First-principles data

HfIrPtCu [Pmmm] was studied in DFT (r2SCAN), where its Vzz(Hf) equals -8.82 ×10²¹ V/m², its Hf quadrupolar coupling magnitude equals 718 MHz, its frequency of the uppermost Hf NQR line equals 150 MHz, its Vzz(Ir) equals 18.9 ×10²¹ V/m² and its iridium electric field gradient (EFG) asymmetry parameter equals 0.71.
Within DFT (r2SCAN), Mg3AgAu2 [P4/mmm] is found to have a Vzz(Au) of -1.99 ×10²¹ V/m², a gold electric field gradient (EFG) asymmetry parameter of 0.00, an Au quadrupolar coupling magnitude of 26.3 MHz and a frequency of the uppermost Au NQR line of 13.1 MHz.
Mg2RhIrO8 [Cmmm, no. 65] was studied in DFT (r2SCAN), where its Vzz(Ir) equals 18.6 ×10²¹ V/m², its iridium electric field gradient (EFG) asymmetry parameter equals 0.92, its Ir quadrupolar coupling magnitude equals 368 MHz and its frequency of the uppermost Ir NQR line equals 208 MHz.
AgOsCl2F6 [Cmmm] was studied in r²SCAN+rVV10, where its Vzz(Os) equals 7.35 ×10²¹ V/m², its osmium electric field gradient (EFG) asymmetry parameter equals 0.93, its Os quadrupolar coupling magnitude equals 153 MHz and its frequency of the uppermost Os NQR line equals 86.8 MHz.
Within DFT (r2SCAN), KOs(PO4)2 [R-3, no. 148] is found to have a Vzz(Os) of -4.52 ×10²¹ V/m² and an osmium electric field gradient (EFG) asymmetry parameter of 0.30.
TaIrSi [Pnma, no. 62] was studied in DFT (r2SCAN), where its Vzz(Ir) equals -4.83 ×10²¹ V/m² and its iridium electric field gradient (EFG) asymmetry parameter equals 0.97.
Within DFT (r2SCAN), ScFeIr [Imma] is found to have a Vzz(Ir) of -26.8 ×10²¹ V/m², an iridium electric field gradient (EFG) asymmetry parameter of 0.34, an Ir quadrupolar coupling magnitude of 529 MHz and a frequency of the uppermost Ir NQR line of 269 MHz.
NaCuOsO5 [C2/c, no. 15] was studied in r²SCAN+U, where its Vzz(Os) equals 38.2 ×10²¹ V/m², its osmium electric field gradient (EFG) asymmetry parameter equals 0.20, its Os quadrupolar coupling magnitude equals 793 MHz and its frequency of the uppermost Os NQR line equals 399 MHz.